Crystal & Symmetry & Case & expt. & Functional & Remark & Result \\
\hline
MoRu2Co & P4/mmm & - & - & DFT (PBE) & - & density of states within about 0.4 eV of the Fermi energy 0.906 states/eV per atom \\
SrZn$_2$As$_2$(11$\bar{2}$0) surface & P$\bar{3}$m1 & 6.4 Å thick film & - & optB88-vdW & doubtful: it includes the strain energy of another functional's geometry & E$_{surf}$ 0.80 J m-2 \\
Cu2HfP2 & P-3m1 & Te substituting for P, 1 in 12 & - & DFT (PBE) & - & density of states within about 0.4 eV of the Fermi energy 0.186 states/eV per atom \\
CuAl6 & C2/m & (100) surface, 13.3 Å film & - & EAM (force field) & - & E$_{surf}$ 1.12 J m-2 \\
FeMoSi2 & P21 & (001) surface, 4.7 Å film & - & DFT (PBEsol) & - & E$_{surf}$ 2.63 J m-2 \\
W$_5$Ge$_2$Si$_8$ & C2/m & - & - & SevenNet-0 (machine-learned potential) & - & incompressibility 200 GPa \\
Ni6PGaSn & No. 174 & - & - & DFT (PBE) & - & density of states within about 0.4 eV of the Fermi energy 0.325 states/eV per atom; Ni$_6$PSn$_2$–Ni$_6$PGa$_2$ mixing energy (P$\bar{6}$2m endmembers as reference) -0.192 meV per atom \\
Al$_4$Ga$_2$Se$_5$S & - & 2D sheet & - & DFT (PBEsol) & - & E$_{vac}$ − E$_{CBM}$ 3.88 eV \\
CdSiAs$_2$ (cadmium silicon arsenide) & R3m & (11$\bar{2}$0) surface plane, 4.1 Å thick film & bulk CdSiAs2 (chalcopyrite, I-42d): band gap 1.55 eV & PBE+D3(BJ) & - & theoretical E$_g$^dir 1.114 eV \\
In$_6$Ga$_4$P$_6$SbAs$_3$ & Pm & - & - & DFT (PBE) & - & formation energy -0.23 eV per atom \\
Mo$_2$SSe$_3$ & P$\bar{6}$m2 & $\mathrm{V_{Se}}$ (q = 0) (site 2 of 3), 36-atom supercell & - & r²SCAN+D3(BJ) & - & theoretical largest energy gap near the Fermi level 0.269 eV; theoretical HOMO-LUMO gap 0.269 eV \\
SnPtS2Se2 & P2/m & - & - & rev-vdW-DF2 & - & cell length a 5.497 Å; lattice parameter b 3.717 Å; c-axis length 6.432 Å; mass density 6.774 g/cc; average nearest-neighbor distance 2.496 Å; lattice angle β of the conventional cell 91.52 deg \\
LaY5Al2O12 & Cm & - & - & SevenNet-0 (machine-learned potential) & - & G$_{VRH}$ 55.14 GPa; isotropic Young's modulus in the Voigt–Reuss–Hill (VRH) scheme 144.9 GPa; Γ-point frequency of the computational cell's topmost phonon branch 714.8 cm^-1; La$_3$AlO$_6$–Y$_3$AlO$_6$ mixing energy (Cmc21 endmembers as reference) 9.269 meV per atom; Poisson's ratio from the Hill-averaged bulk and shear moduli 0.314; polycrystalline longitudinal sound velocity 6.381 km s⁻¹ \\
L12 MnNi$_3$(111) surface & - & 8.2 Å thick film & - & DFT (PBE) & - & average nearest-neighbor distance 2.485 Å; film thickness measured between the outermost atomic centers 6.313 Å; separation of the closest pair of atoms 2.477 Å \\
Li$_4$H$_8$O$_4$Br$_3$Cl & Pm & - & - & SevenNet-0 (machine-learned potential) & - & G$_{VRH}$ 11.80 GPa; isotropic Young's modulus in the Voigt–Reuss–Hill (VRH) scheme 30.37 GPa; Γ-point frequency of the computational cell's topmost phonon branch 3442 cm^-1; LiH$_2$OCl–LiH$_2$OBr mixing energy (Cmcm endmembers as reference) 0.401 meV per atom; Poisson's ratio from the Hill-averaged bulk and shear moduli 0.287; polycrystalline longitudinal sound velocity 4.019 km s⁻¹ \\
WS$_2$ (tungsten disulfide) & P6$_3$/mmc & 2D sheet, 2L & WS2 (P63/mmc): optical gap 2.1 eV (monolayer) & HSEsol & - & theoretical energy gap 1.92 eV \\
KAlF$_4$ (potassium tetrafluoroaluminate) & I$\bar{4}$m2 & (100) surface plane, 14.6 Å thick film & - & HSE06@PBE & - & ionization energy 10.75 eV \\
TiN & - & (110) film, about 8 Å thick & - & PBE+rVV10L & - & vacuum work function 3.15 eV \\
MnP-type nickel monosilicide(010) surface & Pnma & 10.2 Å thick film & - & DFT (PBEsol) & doubtful: it includes the strain energy of another functional's geometry & E$_{surf}$ 2.11 J m-2 \\
Hf$_4$ZrSe$_{10}$ & C2/m & 2D sheet, number of layers: 1 & - & r²SCAN+D3(BJ) & - & E$_{vac}$ − E$_{CBM}$ 5.00 eV \\
WPtNi & Imm2 & - & - & MACE-MPA-0 (machine-learned potential) & - & formation energy -0.25 eV per atom \\
demicheleite-(Cl) (bismuth sulfochloride) & - & $\mathrm{V_{S}}$ (q = 0), 24-site supercell, all Δμ = 0 relative to the elemental phases & - & PBE+D3(BJ) & - & energy of formation 1.72 eV \\
BiTaSe$_4$ & P$\bar{6}$m2 & $\mathrm{Pb_{Bi}}$, -1.5% biaxial strain in the (0001) plane, 1/4 doping & - & PET-OMat-S (machine-learned potential) & doubtful: it includes the strain energy of another functional's geometry & ΔE$_{sub}$ 0.06 eV \\
Y$_4$Ge$_3$ & I$\bar{4}$3d & $\mathrm{As_{Ge}}$, doped with 8.33% arsenic & - & DFT (LDA) & - & density of states within about 0.4 eV of the Fermi energy 0.511 states/eV per atom \\